tetragonal Mo₃Ir₂ (space group P4/mmm, tetragonal)
functional: PET-OMAD-S (machine-learned potential)
elastic stiffness c44: 75.49 GPa
Poisson's ratio (Voigt–Reuss–Hill average): 0.347
polycrystalline P-wave velocity: 5.254 km/s
aggregate shear-wave velocity V_S: 2.541 km/s
Debye temperature from elastic constants: 346.4 K

orthorhombic perovskite ScVO₃, +0.5% uniaxial strain parallel to [010]
functional: HSE06
volume per atom: 10.2 Å³ per atom